Computed values

1. amorphous In-Ga-Zn oxide (In:Ga:Zn = 2:1:1), O atom (bonded to 2 In, 1 Ga and 1 Zn; 3.82 Å from the defect) at interstitial H (charge +1; as a hydroxyl; nearest metals Zn at 2.5 Å, In at 2.6 Å, In at 2.7 Å, In at 2.9 Å and In at 3.2 Å): r2SCAN meta-GGA (remark: not checked against measurements; a learned potential made the glass; without the cell's charged background, about 0.2 eV higher per unit of positive charge; with the core hole its sign may differ) initial-state O 1s core-level binding energy shift relative to the O average in the defect-free film 0.63 eV, initial-state O 1s core-level binding energy shift relative to the same atom in the defect-free structure 0.22 eV
2. non-crystalline InGaZnO4, O atom (bonded to 1 In and 2 Ga; 3.95 Å from the defect) at interstitial H (charge +1; as a hydroxyl; nearest metals Zn at 2.5 Å, Ga at 2.5 Å, In at 2.6 Å, In at 3.4 Å and In at 3.4 Å): r2SCAN meta-GGA (remark: not checked against measurements; a learned potential made the glass; without the cell's charged background, about 0.2 eV higher per unit of positive charge; with the core hole its sign may differ) initial-state O 1s core-level binding energy shift relative to the O average in the defect-free film 0.05 eV, initial-state O 1s core-level binding energy shift relative to the same atom in the defect-free structure 0.05 eV
3. amorphous phase of In-Ga-Zn-O with 1:1:2 cation stoichiometry, O atom (bonded to 2 In and 2 Zn; 3.15 Å from the defect) at an O vacancy holding one H (charge -1; as H on metal; the missing O was bonded to 2 In and 2 Zn; nearest metals Zn at 1.6 Å, In at 1.9 Å, Zn at 2.3 Å, In at 2.8 Å and Zn at 3.5 Å): r2SCAN meta-GGA (remark: not checked against measurements; a learned potential made the glass; metals trap two of the electrons, and in HSE06 such forms are almost never as stable as charge +1; without the cell's charged background, about 0.2 eV higher per unit of positive charge; with the core hole its sign may differ) initial-state O 1s core-level binding energy shift relative to the O average in the defect-free film 0.25 eV, initial-state O 1s core-level binding energy shift relative to the same atom in the defect-free structure 0.05 eV
4. amorphous phase of In-Ga-Zn-O with 1:3:2 cation stoichiometry, O atom (bonded to 2 Ga and 1 Zn; 3.72 Å from the defect) at interstitial H (charge -1; as a hydroxyl; nearest metals Ga at 2.4 Å, Zn at 2.6 Å, In at 3.0 Å, Ga at 3.1 Å and Zn at 3.3 Å): r2SCAN meta-GGA (remark: not checked against measurements; a learned potential made the glass; metals trap two of the electrons, and in HSE06 such forms are almost never as stable as charge +1; includes a lasting rearrangement of the glass; without the cell's charged background, about 0.2 eV higher per unit of positive charge; with the core hole its sign may differ) initial-state O 1s core-level binding energy shift relative to the O average in the defect-free film 0.44 eV, initial-state O 1s core-level binding energy shift relative to the same atom in the defect-free structure 0.22 eV
5. amorphous phase of In-Ga-Zn-O with 4:2:3 cation stoichiometry, O atom (bonded to 4 Zn; 3.32 Å from the defect) at an O vacancy (charge 0; the missing O was bonded to 1 In, 1 Ga and 1 Zn; nearest metals Ga at 1.5 Å, Zn at 1.6 Å, In at 2.1 Å, In at 3.2 Å and In at 3.4 Å): r2SCAN meta-GGA (remark: not checked against measurements; a learned potential made the glass; with the core hole its sign may differ) initial-state O 1s core-level binding energy shift relative to the O average in the defect-free film -0.42 eV, initial-state O 1s core-level binding energy shift relative to the same atom in the defect-free structure -0.05 eV
6. amorphous In-Ga-Zn oxide (In:Ga:Zn = 5:1:6), O atom (bonded to 1 In, 1 Ga and 1 Zn; to 2 In, 1 Ga and 1 Zn without the defect; 2.42 Å from the defect) at interstitial H (charge +1; as a hydroxyl; nearest metals In at 2.6 Å, In at 2.6 Å, In at 2.7 Å, In at 2.8 Å and Zn at 3.5 Å): r2SCAN meta-GGA (remark: not checked against measurements; a learned potential made the glass; includes a lasting rearrangement of the glass; without the cell's charged background, about 0.2 eV higher per unit of positive charge; with the core hole its sign may differ) initial-state O 1s core-level binding energy shift relative to the O average in the defect-free film 0.02 eV, initial-state O 1s core-level binding energy shift relative to the same atom in the defect-free structure -0.61 eV
7. amorphous ternary oxide containing indium and zinc in a mole ratio of 1 to 5, O atom (bonded to 2 In and 2 Zn; 2.76 Å from the defect) at an O vacancy holding two H (charge 0; as two H on metals; the missing O was bonded to 3 In; nearest metals In at 2.0 Å, In at 2.3 Å, In at 2.8 Å, Zn at 3.5 Å and Zn at 3.6 Å): r2SCAN meta-GGA (remark: not checked against measurements; a learned potential made the glass; with the core hole its sign may differ) initial-state O 1s core-level binding energy shift relative to the O average in the defect-free film 0.07 eV, initial-state O 1s core-level binding energy shift relative to the same atom in the defect-free structure 0.10 eV
8. amorphous In-Ga-Zn oxide (In:Ga:Zn = 5:1:3), O atom (bonded to 2 In, 1 Ga and 1 Zn; 3.59 Å from the defect) at an O vacancy holding one H (charge +1; as H on metal; the missing O was bonded to 2 In, 1 Ga and 1 Zn; nearest metals In at 2.0 Å, In at 2.2 Å, Zn at 2.5 Å, Ga at 2.8 Å and Zn at 3.6 Å): r2SCAN meta-GGA (remark: not checked against measurements; a learned potential made the glass; the structure isn't a minimum in HSE06; without the cell's charged background, about 0.2 eV higher per unit of positive charge; with the core hole its sign may differ) initial-state O 1s core-level binding energy shift relative to the O average in the defect-free film 0.46 eV, initial-state O 1s core-level binding energy shift relative to the same atom in the defect-free structure 0.04 eV
9. amorphous ternary oxide containing indium and zinc in a mole ratio of 1 to 1, O atom (bonded to 3 In and 1 Zn; 3.94 Å from the defect) at an O vacancy (charge +2; the missing O was bonded to 2 In and 2 Zn; nearest metals Zn at 2.3 Å, In at 2.5 Å, In at 2.7 Å, Zn at 3.1 Å and Zn at 3.2 Å): r2SCAN meta-GGA (remark: not checked against measurements; a learned potential made the glass; without the cell's charged background, about 0.2 eV higher per unit of positive charge; with the core hole its sign may differ) initial-state O 1s core-level binding energy shift relative to the O average in the defect-free film -0.32 eV, initial-state O 1s core-level binding energy shift relative to the same atom in the defect-free structure 0.04 eV
10. amorphous phase of In-Ga-Zn-O with 2:3:1 cation stoichiometry, O atom (bonded to 2 Ga and 1 Zn; 2.40 Å from the defect) at an O vacancy holding one H (charge -1; as H on metal; the missing O was bonded to 1 In and 2 Ga; nearest metals Ga at 2.0 Å, In at 2.1 Å, Ga at 2.2 Å, Ga at 2.6 Å and Ga at 3.4 Å): r2SCAN meta-GGA (remark: not checked against measurements; a learned potential made the glass; it may ionize in a larger cell; metals trap two of the electrons, and in HSE06 such forms are almost never as stable as charge +1; without the cell's charged background, about 0.2 eV higher per unit of positive charge; with the core hole its sign may differ) initial-state O 1s core-level binding energy shift relative to the O average in the defect-free film -0.48 eV, initial-state O 1s core-level binding energy shift relative to the same atom in the defect-free structure 0.09 eV
11. amorphous In-Ga-Zn oxide (In:Ga:Zn = 2:2:1), O atom (bonded to 1 In, 1 Ga and 2 Zn; 2.88 Å from the defect) at interstitial H (charge -1; as H on metal; nearest metals Ga at 1.8 Å, Zn at 1.9 Å, In at 2.0 Å, Ga at 3.3 Å and Zn at 3.7 Å): r2SCAN meta-GGA (remark: not checked against measurements; a learned potential made the glass; usually not the lowest form at this charge; without the cell's charged background, about 0.2 eV higher per unit of positive charge; with the core hole its sign may differ) initial-state O 1s core-level binding energy shift relative to the O average in the defect-free film 0.05 eV, initial-state O 1s core-level binding energy shift relative to the same atom in the defect-free structure 0.06 eV
12. amorphous ternary oxide containing gallium and zinc in a mole ratio of 1 to 2, O atom (bonded to 3 Ga; 3.79 Å from the defect) at interstitial H (charge +1; as a hydroxyl; nearest metals Zn at 2.5 Å, Zn at 2.5 Å, Zn at 2.7 Å, Zn at 2.9 Å and Zn at 3.2 Å): r2SCAN meta-GGA (remark: not checked against measurements; a learned potential made the glass; includes a lasting rearrangement of the glass; without the cell's charged background, about 0.2 eV higher per unit of positive charge; with the core hole its sign may differ) initial-state O 1s core-level binding energy shift relative to the O average in the defect-free film 0.38 eV, initial-state O 1s core-level binding energy shift relative to the same atom in the defect-free structure -0.05 eV
13. amorphous phase of In-Ga-Zn-O with 3:1:1 cation stoichiometry, O atom (bonded to 1 In, 1 Ga and 1 Zn; to 2 In and 1 Zn without the defect; 3.74 Å from the defect) at an O vacancy holding two H (charge +2; as one H on metal and a hydroxyl; the missing O was bonded to 1 In and 3 Zn; nearest metals In at 2.0 Å, Zn at 2.1 Å, Zn at 2.3 Å, Zn at 2.8 Å and Zn at 3.1 Å): r2SCAN meta-GGA (remark: not checked against measurements; a learned potential made the glass; without the cell's charged background, about 0.2 eV higher per unit of positive charge; with the core hole its sign may differ) initial-state O 1s core-level binding energy shift relative to the O average in the defect-free film 0.40 eV, initial-state O 1s core-level binding energy shift relative to the same atom in the defect-free structure 0.65 eV
14. amorphous In-Ga oxide (In:Ga = 3:1), O atom (bonded to 3 In; 3.70 Å from the defect) at an O vacancy (charge 0; the missing O was bonded to 1 In and 2 Ga; nearest metals Ga at 2.0 Å, In at 2.0 Å, Ga at 2.7 Å, Ga at 3.2 Å and In at 3.5 Å): r2SCAN meta-GGA (remark: not checked against measurements; a learned potential made the glass; with the core hole its sign may differ) initial-state O 1s core-level binding energy shift relative to the O average in the defect-free film -0.21 eV, initial-state O 1s core-level binding energy shift relative to the same atom in the defect-free structure -0.01 eV
15. amorphous Ga2O3, O atom (bonded to 3 Ga; 2.92 Å from the defect) at interstitial H (charge -1; as H on metal; nearest metals Ga at 1.5 Å, Ga at 2.3 Å, Ga at 3.0 Å, Ga at 3.4 Å and Ga at 3.5 Å): r2SCAN meta-GGA (remark: not checked against measurements; a learned potential made the glass; usually not the lowest form at this charge; includes a lasting rearrangement of the glass; without the cell's charged background, about 0.2 eV higher per unit of positive charge; with the core hole its sign may differ) initial-state O 1s core-level binding energy shift relative to the O average in the defect-free film -0.17 eV, initial-state O 1s core-level binding energy shift relative to the same atom in the defect-free structure -0.08 eV
16. amorphous phase of In-Ga-Zn-O with 2:1:2 cation stoichiometry, O atom (bonded to 3 In and 1 Zn; 2.96 Å from the defect) at interstitial H (charge -1; as H on metal; nearest metals In at 1.9 Å, In at 2.0 Å, Zn at 3.1 Å, Zn at 3.3 Å and Zn at 3.5 Å): r2SCAN meta-GGA (remark: not checked against measurements; a learned potential made the glass; usually not the lowest form at this charge; includes a lasting rearrangement of the glass; without the cell's charged background, about 0.2 eV higher per unit of positive charge; with the core hole its sign may differ) initial-state O 1s core-level binding energy shift relative to the O average in the defect-free film -0.57 eV, initial-state O 1s core-level binding energy shift relative to the same atom in the defect-free structure -0.15 eV
17. amorphous phase of In-Ga-Zn-O with 1:1:4 cation stoichiometry, O atom (bonded to 1 Ga and 3 Zn; 3.01 Å from the defect) at an O vacancy holding one H (charge +1; as H on metal; the missing O was bonded to 4 Zn; nearest metals Zn at 2.1 Å, Zn at 2.3 Å, Zn at 2.4 Å, Zn at 2.6 Å and Zn at 3.3 Å): r2SCAN meta-GGA (remark: not checked against measurements; a learned potential made the glass; includes a lasting rearrangement of the glass; without the cell's charged background, about 0.2 eV higher per unit of positive charge; with the core hole its sign may differ) initial-state O 1s core-level binding energy shift relative to the O average in the defect-free film 0.43 eV, initial-state O 1s core-level binding energy shift relative to the same atom in the defect-free structure 0.44 eV
18. amorphous phase of In-Ga-Zn-O with 1:3:6 cation stoichiometry, O atom (bonded to 1 In and 2 Zn; 3.24 Å from the defect) at an O vacancy holding one H (charge +1; as H on metal; the missing O was bonded to 1 Ga and 2 Zn; nearest metals Ga at 1.8 Å, Zn at 1.9 Å, Zn at 2.3 Å, Zn at 2.6 Å and Ga at 3.3 Å): r2SCAN meta-GGA (remark: not checked against measurements; a learned potential made the glass; without the cell's charged background, about 0.2 eV higher per unit of positive charge; with the core hole its sign may differ) initial-state O 1s core-level binding energy shift relative to the O average in the defect-free film 0.25 eV, initial-state O 1s core-level binding energy shift relative to the same atom in the defect-free structure 0.04 eV
19. amorphous In-Zn oxide (In:Zn = 1:2), O atom (bonded to 3 In and 1 Zn; to 2 In and 2 Zn without the defect; 3.84 Å from the defect) at interstitial H (charge +1; as a hydroxyl; nearest metals Zn at 2.5 Å, Zn at 2.5 Å, In at 2.7 Å, In at 2.9 Å and Zn at 3.1 Å): r2SCAN meta-GGA (remark: not checked against measurements; a learned potential made the glass; includes a lasting rearrangement of the glass; without the cell's charged background, about 0.2 eV higher per unit of positive charge; with the core hole its sign may differ) initial-state O 1s core-level binding energy shift relative to the O average in the defect-free film 0.04 eV, initial-state O 1s core-level binding energy shift relative to the same atom in the defect-free structure 0.08 eV